First-principles data

LaAlO3 (amorphous), reaction La-O + HCl → La-Cl + H-O of one molecule with one La-O bond, one representative 2.67 Å La–O bond, attacked La bonded to 7 O, leaving O bonded to 1 Al and 3 La at 100°, 102° and 103° to the bond, product state | r2SCAN+rVV10 (remark: a learned potential made the glass; other bonds change too; the molecule falls apart with no barrier) | La···O separation of the attacked centre and the leaving atom: 4.08 Å | distance between the attacked La and the Cl of the molecule: 3.02 Å | Cl–H distance (Cl from the molecule, H the transferred atom): 1.97 Å | distance between the leaving-group oxygen and the transferring hydrogen: 0.98 Å